Calculated properties

Crystal	Symmetry	Theory	Calculated bandgap [eV]
LiBeB5As	P2_1/c	HSE06	2.5